Relaxed structures from a DFT study of these cases:
- an O vacancy with added S near the interface of amorphous Al2O3 on β-Ga2O3(-201)
- an O vacancy near the interface of amorphous Al2O3 on β-Ga2O3(-201)

They can include metastable forms and reference structures, such as a clean host or a free molecule. Learned potentials proposed many of the starting structures, and made any amorphous part.

A periodic cell (Al48Ga60O161S, charge +5, net moment 1 μB), relaxed in r2SCAN:
270
Lattice="10.5862 0 0 0.3246 10.5813 0 0 0 25.3893" pbc="T T T"
Al 0.463 9.93 0.045
Ga 5.977 8.668 0.165
Ga 9.899 2.241 0.348
Ga 3.707 6.631 0.26
Ga 7.827 0.143 0.42
Ga 1.72 4.207 0.477
O 3.405 4.836 0.827
O 5.466 6.931 0.809
O 7.641 9.056 1.016
O 1.004 2.64 1.078
O 0.423 5.483 1.075
O 4.781 9.953 1.092
O 9.598 0.465 1.163
O 6.673 1.44 1.239
O 3.908 1.911 1.24
O 6.223 4.015 1.151
O 8.409 6.118 1.156
O 2.621 7.688 1.272
O 10.5 8.484 1.3
O 1.859 10.424 1.306
O 8.826 3.392 1.365
Ga 6.489 5.865 2.018
Ga 4.368 3.748 2.09
Ga 2.097 1.586 2.229
Ga 1.055 7.177 2.231
Ga 8.716 8.011 2.183
Ga 3.223 9.268 2.157
Ga 5.082 0.79 2.413
Ga 7.294 2.894 2.461
Ga 9.407 4.939 2.471
Ga 10.86 10.104 2.627
O 4.969 5.291 3.135
O 2.782 3.195 3.162
O 9.92 6.704 3.248
O 7.151 7.347 3.153
O 3.334 0.371 3.282
O 5.534 2.514 3.319
O 7.694 4.625 3.339
O 2.084 6.028 3.421
O 4.298 8.189 3.408
O 1.511 8.818 3.389
O 0.651 1.059 3.493
O 9.284 9.436 3.452
O 6.472 10.254 3.49
O 8.343 1.771 3.586
O 10.533 3.924 3.571
Ga 3.802 6.488 3.914
Ga 1.676 4.351 4.045
Ga 6.007 8.529 3.97
Ga 7.814 0.1 4.115
Ga 10.03 2.254 4.128
Ga 3.212 0.515 5.121
Ga 9.78 6.868 5.104
Ga 5.406 2.641 5.16
Ga 7.587 4.762 5.17
Ga 1.409 8.934 5.215
O 4.899 0.968 5.719
O 7.085 3.095 5.766
O 9.273 5.212 5.753
O 3.676 6.605 5.837
O 0.855 7.281 5.761
O 3.072 9.446 5.765
O 2.083 1.7 5.949
O 4.247 3.826 5.918
O 1.504 4.482 5.924
O 6.442 5.957 5.92
O 8.639 8.045 5.928
O 5.879 8.716 5.866
O 7.712 0.26 5.964
O 9.893 2.382 5.988
O 10.831 10.14 5.975
Ga 0.535 1.113 6.932
Ga 2.7 3.24 6.913
Ga 4.867 5.386 6.856
Ga 1.921 6.225 6.921
Ga 7.072 7.499 6.886
Ga 4.119 8.347 6.883
Ga 9.259 9.573 6.923
Ga 6.276 10.476 6.912
Ga 8.134 2.011 6.963
Ga 10.321 4.13 6.952
O 3.129 5.011 7.943
O 5.294 7.122 7.912
O 7.483 9.238 7.941
O 9.349 0.749 7.955
O 6.578 1.427 7.991
O 0.949 2.886 7.974
O 8.771 3.546 8.036
O 0.381 5.637 8.032
O 2.566 7.758 7.964
O 4.756 9.868 7.986
O 3.704 2.205 8.216
O 5.878 4.361 8.194
O 8.077 6.473 8.222
O 1.539 0.084 8.259
O 10.263 8.537 8.257
Ga 3.268 0.494 8.703
Ga 5.416 2.653 8.673
Ga 7.586 4.781 8.653
Ga 9.792 6.841 8.738
Ga 1.405 8.948 8.719
Ga 5.141 7.288 9.724
Ga 9.254 0.821 9.765
Ga 0.869 3.013 9.792
Ga 3.025 5.144 9.765
Ga 7.334 9.404 9.758
O 4.668 5.645 10.434
O 6.804 7.75 10.377
O 9.008 9.791 10.443
O 0.279 1.39 10.455
O 2.51 3.519 10.466
O 3.149 0.646 10.62
O 8.057 2.004 10.556
O 5.309 2.833 10.55
O 10.316 4.233 10.636
O 7.552 4.901 10.602
O 1.908 6.358 10.618
O 4.004 8.441 10.58
O 1.239 9.084 10.617
O 6.164 10.573 10.582
O 9.641 6.913 10.695
Ga 8.724 3.537 11.321
Ga 6.459 1.506 11.533
Ga 5.777 4.559 11.492
Ga 4.641 9.949 11.543
Ga 1.361 0.278 11.581
Ga 3.55 2.375 11.6
Ga 0.411 5.777 11.558
Ga 7.825 6.74 11.565
Ga 2.481 7.899 11.602
Ga 10.074 8.724 11.629
O 1.974 1.826 12.624
O 6.851 3.288 12.616
O 2.875 9.621 12.613
O 4.843 1.473 12.738
O 6.365 6.07 12.654
O 0.64 7.507 12.741
O 8.502 8.145 12.705
O 10.717 10.269 12.651
O 7.497 0.484 12.838
O 9.651 2.689 12.834
O 4.231 3.956 12.762
O 5.675 8.969 12.818
O 1.299 4.75 12.903
O 9.016 5.247 12.891
O 3.466 6.898 12.977
Ga 9.209 0.942 13.201
Ga 0.837 3.032 13.357
Ga 3.002 5.192 13.448
Ga 5.198 7.306 13.382
Ga 7.353 9.396 13.424
Al 5.521 2.934 13.778
S 8.52 4.494 14.095
Al 2.735 9.73 14.356
Al 0.43 7.728 14.502
O 6.126 1.7 15.005
O 4.364 9.932 14.956
O 1.283 0.28 15.117
O 9.145 1.053 15.088
O 5.42 4.267 15.095
O 8.081 5.678 15.138
O 2.003 8.303 15.138
O 0.723 2.972 15.225
O 2.927 5.075 15.278
O 0.306 6.12 15.263
O 5.529 7.269 15.269
O 7.198 9.552 15.291
O 9.845 8.818 15.421
Al 4.643 0.909 15.48
O 3.451 2.232 15.538
Al 6.24 5.701 15.683
Al 7.487 0.993 15.914
Al 10.623 10.4 16.011
Al 1.775 1.692 16.126
Al 9.769 2.702 16.211
Al 3.972 3.839 16.195
Al 9.54 5.856 16.277
Al 5.404 8.957 16.268
Al 1.596 5.343 16.457
Al 8.28 8.78 16.597
O 8.014 2.658 16.705
Al 2.168 8.431 16.93
O 5.169 0.212 17.015
O 0.066 1.44 17.06
O 10.273 4.42 17.116
O 8.544 10.495 17.232
O 6.685 5.324 17.316
O 3.798 8.938 17.33
O 8.912 7.064 17.353
O 0.863 9.543 17.448
O 2.625 4.265 17.497
O 1.458 6.873 17.457
O 6.688 8.374 17.507
O 2.372 0.978 17.671
O 5.046 3.492 17.689
Al 6.92 3.447 17.988
Al 3.78 0.037 18.124
Al 7.8 6.064 18.412
Al 0.659 0.478 18.492
Al 3.827 4.175 18.797
Al 7.948 0.608 18.922
O 8.335 4.414 18.897
O 6.748 1.938 19.046
Al 10.103 4.229 19.001
Al 0.635 7.418 19.009
Al 6.593 8.496 19.293
O 9.583 0.887 19.458
O 10.688 5.812 19.616
O 4.392 0.491 19.731
O 4.248 5.637 19.654
O 0.499 3.019 19.801
O 7.429 6.979 19.81
O 2.162 7.919 19.769
O 4.885 8.502 19.765
O 7.736 9.733 19.793
O 10.317 8.593 19.943
O 1.315 0.118 20.036
O 3.497 2.978 20.018
Al 3.702 7.232 20.19
Al 5.269 2.091 20.253
Al 1.951 3.139 20.83
O 5.856 3.726 20.903
Al 10.618 1.294 20.972
Al 1.296 9.145 20.998
Al 4.399 9.832 20.953
Al 9.085 9.424 21.071
Al 5.059 5.291 21.368
Al 0.325 5.817 21.414
Al 7.986 6.461 21.473
O 1.691 4.702 21.701
O 9.238 5.191 21.805
O 4.139 6.866 21.842
O 5.466 1.467 21.937
O 2.938 9.444 21.897
O 10.579 10.25 21.876
O 1.558 1.876 21.952
O 0.888 7.359 22.045
O 8.675 7.963 22.039
O 6.422 6.206 22.125
O 5.628 9.308 22.092
O 9.477 2.182 22.161
O 8.185 10.563 22.274
O 4.302 4.361 22.723
Al 6.214 0.076 22.777
Al 5.631 3.113 22.767
Al 8.896 3.691 22.902
Al 5.508 7.641 22.89
Al 2.69 4.754 23.212
Al 9.251 0.662 23.255
O 7.206 3.692 23.471
Al 1.759 1.729 23.7
Al 3.122 9.412 23.689
Al 1.01 7.356 23.799
Al 8.644 8.21 23.827
O 6.928 7.924 24.037
O 3.08 0.551 24.12
O 2.087 3.406 24.165
O 2.251 6.143 24.22
O 4.306 8.171 24.227
O 0.244 1.02 24.324
O 9.901 6.976 24.274
O 1.524 8.952 24.291
O 5.296 2.403 24.392
O 9.792 4.104 24.373
O 9.429 9.707 24.384
O 6.247 10.495 24.513
O 8.278 1.656 24.638
Al 4.524 0.972 25.163
Al 6.836 2.878 25.154
Al 9.601 5.581 25.315

A periodic cell (Al48Ga60O161S, charge +6), relaxed in r2SCAN:
270
Lattice="10.5862 0 0 0.3246 10.5813 0 0 0 25.3893" pbc="T T T"
Al 0.457 9.926 0.041
Ga 3.71 6.63 0.246
Ga 5.98 8.665 0.165
Ga 9.903 2.239 0.34
Ga 7.828 0.137 0.415
Ga 1.722 4.204 0.466
O 3.406 4.836 0.822
O 5.467 6.931 0.814
O 7.639 9.056 1.026
O 1.007 2.64 1.08
O 6.232 4.009 1.144
O 0.421 5.478 1.071
O 4.783 9.951 1.091
O 9.599 0.463 1.165
O 6.679 1.436 1.242
O 3.914 1.91 1.237
O 8.41 6.113 1.154
O 2.628 7.684 1.27
O 10.501 8.482 1.299
O 1.862 10.425 1.303
O 8.843 3.385 1.374
Ga 6.501 5.863 2.005
Ga 4.378 3.747 2.075
Ga 3.228 9.269 2.146
Ga 2.106 1.587 2.222
Ga 1.059 7.174 2.216
Ga 8.724 8.01 2.18
Ga 5.095 0.791 2.4
Ga 7.308 2.891 2.45
Ga 9.421 4.934 2.461
Ga 10.868 10.108 2.621
O 4.982 5.287 3.128
O 2.797 3.192 3.161
O 9.93 6.699 3.243
O 7.164 7.342 3.155
O 3.349 0.375 3.277
O 5.55 2.514 3.317
O 7.708 4.619 3.337
O 2.088 6.032 3.417
O 4.304 8.198 3.406
O 1.522 8.821 3.381
O 0.664 1.057 3.502
O 9.298 9.434 3.462
O 6.481 10.265 3.497
O 8.349 1.78 3.604
O 10.538 3.93 3.583
Ga 3.812 6.491 3.879
Ga 6.019 8.534 3.948
Ga 1.688 4.351 4.026
Ga 7.828 0.102 4.111
Ga 10.043 2.256 4.125
Ga 3.244 0.52 5.108
Ga 5.441 2.639 5.15
Ga 9.804 6.862 5.091
Ga 7.617 4.755 5.159
Ga 1.43 8.944 5.198
O 4.921 0.978 5.74
O 7.106 3.103 5.799
O 9.29 5.217 5.773
O 3.696 6.61 5.815
O 0.87 7.296 5.759
O 3.086 9.46 5.768
O 4.284 3.822 5.922
O 1.526 4.482 5.911
O 6.476 5.951 5.917
O 8.674 8.04 5.934
O 5.905 8.725 5.852
O 7.741 0.265 5.972
O 2.124 1.697 5.962
O 9.919 2.386 5.999
O 10.865 10.143 5.995
Ga 4.889 5.395 6.825
Ga 4.145 8.351 6.846
Ga 0.574 1.115 6.931
Ga 2.735 3.246 6.897
Ga 10.355 4.133 6.947
Ga 1.947 6.232 6.882
Ga 7.099 7.499 6.859
Ga 9.291 9.57 6.917
Ga 6.307 10.477 6.904
Ga 8.168 2.008 6.966
O 3.143 5.015 7.912
O 5.324 7.135 7.871
O 7.516 9.235 7.926
O 9.381 0.756 7.971
O 6.617 1.427 8.025
O 0.998 2.888 7.965
O 0.417 5.644 8.022
O 2.6 7.755 7.96
O 4.792 9.86 7.992
O 8.808 3.542 8.078
O 5.889 4.392 8.207
O 8.096 6.484 8.243
O 1.577 0.097 8.286
O 3.743 2.226 8.253
O 10.285 8.547 8.28
Ga 7.605 4.788 8.631
Ga 3.315 0.501 8.695
Ga 5.46 2.677 8.665
Ga 9.824 6.839 8.728
Ga 1.44 8.95 8.711
Ga 2.98 5.199 9.712
Ga 5.144 7.347 9.659
Ga 7.375 9.377 9.73
Ga 9.299 0.824 9.772
Ga 0.979 3.001 9.774
O 4.62 5.722 10.354
O 6.805 7.75 10.37
O 0.322 1.415 10.462
O 2.597 3.548 10.47
O 3.983 8.449 10.545
O 9.012 9.817 10.463
O 6.166 10.535 10.546
O 3.222 0.681 10.646
O 8.092 2.016 10.625
O 5.452 2.905 10.595
O 10.433 4.281 10.558
O 7.549 4.843 10.639
O 1.894 6.397 10.603
O 1.253 9.108 10.619
O 9.637 6.911 10.705
Ga 8.889 3.568 11.181
Ga 5.7 4.693 11.393
Ga 6.481 1.416 11.46
Ga 4.638 9.9 11.503
Ga 1.396 0.297 11.594
Ga 3.621 2.414 11.617
Ga 0.432 5.811 11.582
Ga 7.844 6.754 11.572
Ga 2.476 7.913 11.603
Ga 10.089 8.739 11.63
O 2.054 1.851 12.634
O 6.334 6.101 12.583
O 2.889 9.627 12.616
O 10.737 10.287 12.639
O 5.029 1.653 12.736
O 9.723 2.678 12.74
O 0.634 7.51 12.742
O 8.499 8.17 12.707
O 7.503 0.53 12.843
O 4.349 4.044 12.762
O 5.678 9.004 12.815
O 1.346 4.748 12.877
O 8.976 5.167 12.864
O 3.475 6.919 12.972
Ga 9.234 0.959 13.189
Ga 0.879 3.039 13.363
O 7.207 3.637 13.416
Ga 5.205 7.337 13.384
Ga 7.358 9.431 13.437
Ga 3.021 5.222 13.483
Al 5.501 2.992 13.931
S 8.454 4.313 13.986
Al 2.712 9.72 14.368
Al 0.388 7.717 14.511
O 4.337 9.948 14.974
O 1.245 0.271 15.102
O 9.115 1.069 15.07
O 6.06 1.703 15.09
O 7.945 5.47 15.052
O 1.97 8.286 15.13
O 0.692 2.958 15.21
O 5.287 4.301 15.176
O 0.208 6.099 15.227
O 2.827 5.058 15.292
O 5.525 7.278 15.26
O 7.188 9.598 15.29
O 9.809 8.825 15.4
O 3.403 2.238 15.547
Al 4.588 0.911 15.585
Al 6.181 5.695 15.718
Al 7.461 0.969 15.919
Al 10.584 10.394 16.012
Al 1.728 1.674 16.128
Al 9.722 2.685 16.186
Al 9.417 5.783 16.195
Al 3.873 3.845 16.254
Al 5.348 8.954 16.305
Al 1.486 5.318 16.472
Al 8.247 8.767 16.588
O 7.977 2.64 16.707
Al 2.115 8.409 16.928
O 10.62 1.435 17.049
O 5.117 0.17 17.079
O 10.234 4.409 17.083
O 8.538 10.481 17.228
O 6.635 5.307 17.336
O 8.818 7.019 17.254
O 3.745 8.904 17.333
O 1.382 6.864 17.441
O 0.825 9.538 17.435
O 2.562 4.276 17.531
O 6.653 8.375 17.502
O 2.339 0.955 17.662
O 4.988 3.473 17.715
Al 6.876 3.428 17.999
Al 4.04 10.576 18.177
Al 7.773 6.047 18.407
Al 0.618 0.465 18.49
Al 3.786 4.177 18.826
Al 7.926 0.6 18.924
O 8.31 4.398 18.883
O 6.718 1.92 19.046
Al 10.075 4.211 18.994
Al 0.614 7.395 19.018
Al 6.573 8.491 19.293
O 9.564 0.875 19.454
O 10.659 5.793 19.612
O 4.231 5.642 19.657
O 4.345 0.493 19.758
O 0.474 3.005 19.795
O 7.423 6.976 19.798
O 2.143 7.904 19.758
O 4.861 8.512 19.761
O 7.718 9.725 19.791
O 10.292 8.578 19.933
O 1.298 0.097 20.021
O 3.466 2.975 20.037
Al 3.685 7.234 20.196
Al 5.237 2.085 20.258
Al 1.918 3.128 20.835
O 5.834 3.722 20.893
Al 10.6 1.28 20.972
Al 1.278 9.13 20.995
Al 4.383 9.83 20.974
Al 9.068 9.414 21.067
Al 5.045 5.289 21.368
Al 0.304 5.805 21.414
Al 7.974 6.454 21.468
O 1.669 4.692 21.702
O 9.22 5.18 21.802
O 4.128 6.867 21.844
O 5.455 1.462 21.939
O 1.537 1.857 21.948
O 2.918 9.429 21.9
O 10.566 10.236 21.87
O 0.873 7.35 22.035
O 8.662 7.954 22.035
O 6.41 6.202 22.117
O 5.617 9.301 22.1
O 9.463 2.171 22.157
O 8.175 10.553 22.271
O 4.294 4.361 22.724
Al 6.206 0.072 22.777
Al 5.618 3.109 22.764
Al 8.884 3.681 22.899
Al 5.501 7.633 22.893
Al 2.678 4.747 23.207
Al 9.24 0.654 23.253
O 7.195 3.685 23.465
Al 1.752 1.717 23.695
Al 3.111 9.399 23.691
Al 1.001 7.348 23.791
Al 8.636 8.203 23.823
O 6.922 7.916 24.039
O 3.073 0.539 24.116
O 2.082 3.394 24.158
O 2.238 6.133 24.217
O 4.296 8.158 24.231
O 0.236 1.012 24.323
O 9.893 6.969 24.269
O 1.513 8.942 24.291
O 5.286 2.397 24.39
O 9.784 4.092 24.371
O 9.418 9.702 24.385
O 6.245 10.49 24.515
O 8.274 1.653 24.637
Al 6.828 2.87 25.142
Al 4.516 0.965 25.155
Al 9.597 5.573 25.308

A periodic cell (Al48Ga60O161S, charge +4), relaxed in r2SCAN:
270
Lattice="10.5862 0 0 0.3246 10.5813 0 0 0 25.3893" pbc="T T T"
Al 0.464 9.935 0.044
Ga 5.973 8.671 0.16
Ga 9.894 2.244 0.349
Ga 3.703 6.633 0.264
Ga 7.823 0.146 0.416
Ga 1.716 4.21 0.48
O 3.401 4.837 0.831
O 5.464 6.93 0.802
O 7.639 9.058 1.012
O 1 2.64 1.075
O 0.422 5.487 1.075
O 4.779 9.955 1.094
O 9.596 0.466 1.16
O 6.668 1.442 1.239
O 3.905 1.913 1.24
O 6.215 4.018 1.155
O 8.407 6.118 1.154
O 2.615 7.69 1.275
O 10.498 8.486 1.3
O 1.856 10.425 1.307
O 8.81 3.392 1.358
Ga 6.477 5.864 2.022
Ga 4.36 3.746 2.095
Ga 2.089 1.585 2.232
Ga 1.049 7.178 2.239
Ga 8.708 8.011 2.184
Ga 3.219 9.268 2.163
Ga 5.073 0.787 2.419
Ga 7.284 2.891 2.467
Ga 9.393 4.939 2.475
Ga 10.852 10.101 2.628
O 4.958 5.292 3.136
O 7.14 7.347 3.148
O 2.77 3.196 3.159
O 9.909 6.703 3.25
O 3.324 0.37 3.285
O 5.522 2.511 3.321
O 7.682 4.623 3.341
O 2.078 6.022 3.42
O 4.293 8.182 3.406
O 1.502 8.816 3.394
O 9.273 9.436 3.448
O 0.64 1.058 3.488
O 6.466 10.247 3.488
O 8.337 1.762 3.58
O 10.524 3.915 3.559
Ga 3.793 6.485 3.928
Ga 5.998 8.525 3.983
Ga 7.805 0.095 4.126
Ga 10.021 2.249 4.135
Ga 1.663 4.348 4.05
Ga 3.192 0.508 5.132
Ga 9.761 6.861 5.112
Ga 5.384 2.634 5.168
Ga 7.568 4.753 5.179
Ga 1.391 8.928 5.225
O 4.886 0.953 5.711
O 9.261 5.197 5.738
O 7.071 3.079 5.752
O 3.66 6.597 5.842
O 0.843 7.267 5.752
O 3.06 9.431 5.758
O 2.054 1.694 5.943
O 4.22 3.821 5.914
O 1.482 4.473 5.924
O 6.419 5.952 5.914
O 8.616 8.041 5.924
O 5.864 8.706 5.872
O 7.695 0.247 5.97
O 9.874 2.37 5.987
O 10.808 10.132 5.977
Ga 0.511 1.105 6.947
Ga 2.671 3.232 6.922
Ga 4.847 5.376 6.868
Ga 1.897 6.215 6.932
Ga 7.056 7.485 6.9
Ga 4.1 8.337 6.899
Ga 9.24 9.56 6.941
Ga 6.258 10.465 6.925
Ga 8.112 2.001 6.97
Ga 10.296 4.12 6.962
O 5.278 7.11 7.921
O 9.326 0.738 7.964
O 6.552 1.421 7.983
O 0.919 2.875 7.985
O 8.743 3.539 8.015
O 3.102 4.999 7.95
O 0.357 5.627 8.028
O 2.541 7.749 7.96
O 7.464 9.222 7.955
O 4.732 9.861 7.981
O 1.523 0.062 8.246
O 3.679 2.183 8.188
O 5.864 4.341 8.176
O 8.07 6.448 8.206
O 10.246 8.51 8.251
Ga 3.244 0.483 8.714
Ga 5.381 2.641 8.669
Ga 7.567 4.763 8.675
Ga 1.381 8.934 8.73
Ga 9.773 6.819 8.77
Ga 5.137 7.255 9.745
Ga 9.226 0.827 9.784
Ga 0.816 3.006 9.817
Ga 2.971 5.125 9.781
Ga 7.327 9.363 9.784
O 0.274 1.354 10.446
O 4.629 5.614 10.422
O 6.804 7.706 10.394
O 9.003 9.774 10.438
O 5.244 2.795 10.526
O 2.478 3.486 10.463
O 3.137 0.622 10.618
O 8.056 2.014 10.57
O 7.501 4.897 10.584
O 1.845 6.323 10.636
O 3.978 8.41 10.57
O 1.224 9.066 10.617
O 6.154 10.548 10.585
O 10.257 4.203 10.655
O 9.622 6.896 10.703
Ga 8.65 3.562 11.448
Ga 6.445 1.498 11.531
Ga 5.744 4.528 11.476
Ga 4.625 9.916 11.537
Ga 1.346 0.257 11.585
Ga 3.54 2.354 11.612
Ga 0.342 5.733 11.624
Ga 7.819 6.672 11.618
Ga 2.449 7.863 11.604
Ga 10.054 8.7 11.635
O 6.82 3.227 12.517
O 1.965 1.8 12.624
O 2.87 9.605 12.606
O 6.321 6.034 12.66
O 0.638 7.506 12.747
O 8.495 8.118 12.702
O 10.708 10.243 12.658
O 7.488 0.443 12.837
O 4.832 1.456 12.767
O 4.229 3.938 12.762
O 9.035 5.187 12.843
O 5.658 8.934 12.803
O 9.657 2.652 12.878
O 1.31 4.719 12.913
O 3.443 6.878 12.969
Ga 9.194 0.913 13.205
Ga 0.836 3.011 13.37
Ga 5.172 7.281 13.393
Ga 7.336 9.357 13.418
Ga 3.002 5.171 13.457
Al 5.569 2.941 13.766
S 8.589 4.481 14.206
Al 2.764 9.752 14.346
Al 0.458 7.762 14.504
O 4.392 9.935 14.942
O 6.191 1.7 14.997
O 1.317 0.302 15.115
O 9.171 1.075 15.091
O 5.447 4.253 15.091
O 8.08 5.82 15.118
O 2.033 8.334 15.134
O 0.813 2.988 15.239
O 2.958 5.081 15.287
O 0.375 6.176 15.283
O 5.473 7.232 15.277
O 7.161 9.396 15.272
Al 4.699 0.905 15.447
O 9.873 8.863 15.41
O 3.506 2.228 15.551
Al 6.29 5.697 15.639
Al 7.56 1.119 15.954
Al 10.655 10.437 15.997
Al 1.824 1.708 16.126
Al 9.838 2.797 16.186
Al 4.007 3.849 16.191
Al 9.546 5.842 16.188
Al 5.45 8.935 16.236
Al 1.624 5.371 16.463
Al 8.303 8.776 16.565
O 8.075 2.716 16.732
Al 2.203 8.457 16.92
O 5.21 0.217 16.994
O 0.086 1.476 17.05
O 10.329 4.459 17.12
O 8.517 10.517 17.209
O 6.721 5.329 17.296
O 8.983 7.069 17.328
O 3.833 8.956 17.326
O 0.888 9.567 17.444
O 2.648 4.275 17.501
O 1.529 6.899 17.476
O 6.719 8.35 17.513
O 2.397 0.991 17.677
O 5.075 3.513 17.704
Al 6.951 3.498 17.997
Al 3.821 0.051 18.093
Al 7.839 6.107 18.367
Al 0.681 0.507 18.477
Al 3.844 4.189 18.794
Al 7.952 0.622 18.908
O 8.364 4.456 18.901
O 6.77 1.967 19.045
Al 10.131 4.263 18.983
Al 0.655 7.443 18.99
Al 6.612 8.5 19.283
O 9.585 0.9 19.45
O 10.721 5.837 19.618
O 4.416 0.501 19.716
O 4.256 5.649 19.665
O 0.505 3.041 19.803
O 7.46 6.989 19.793
O 2.174 7.947 19.785
O 4.906 8.505 19.772
O 7.744 9.749 19.79
O 10.332 8.611 19.94
O 1.315 0.151 20.034
O 3.512 2.993 20.022
Al 5.286 2.107 20.243
Al 3.711 7.246 20.19
Al 1.961 3.153 20.826
O 5.869 3.739 20.913
Al 4.413 9.846 20.939
Al 10.619 1.315 20.959
Al 1.306 9.171 20.986
Al 9.095 9.439 21.059
Al 5.068 5.305 21.368
Al 0.342 5.835 21.408
Al 8 6.472 21.45
O 1.704 4.715 21.704
O 9.253 5.207 21.806
O 4.145 6.88 21.847
O 5.475 1.481 21.933
O 2.949 9.471 21.892
O 10.585 10.268 21.873
O 1.56 1.896 21.953
O 8.683 7.975 22.03
O 6.435 6.226 22.108
O 0.896 7.372 22.051
O 5.632 9.325 22.093
O 9.48 2.196 22.16
O 8.19 10.571 22.274
O 4.315 4.379 22.732
Al 6.219 0.09 22.775
Al 5.641 3.126 22.765
Al 8.904 3.709 22.897
Al 5.516 7.656 22.883
Al 9.258 0.671 23.249
Al 2.699 4.766 23.214
O 7.215 3.706 23.475
Al 1.762 1.741 23.698
Al 3.131 9.427 23.683
Al 1.017 7.368 23.8
Al 8.649 8.218 23.816
O 6.934 7.932 24.033
O 3.084 0.565 24.121
O 2.092 3.417 24.167
O 2.26 6.155 24.223
O 4.315 8.189 24.226
O 0.247 1.03 24.323
O 9.906 6.987 24.275
O 1.533 8.964 24.291
O 5.304 2.413 24.391
O 9.796 4.113 24.375
O 9.435 9.713 24.38
O 6.25 10.504 24.512
O 8.278 1.659 24.637
Al 4.53 0.983 25.164
Al 6.844 2.889 25.157
Al 9.604 5.591 25.316
